{"formula": "W4AlGa", "sg": "Cmmm", "xc": "LDA", "remark": "doubtful: it includes the strain energy of another functional's geometry", "alloy formation enthalpy from the I4/mmm parent compounds W2Al and W2Ga [meV/atom]": 2.662}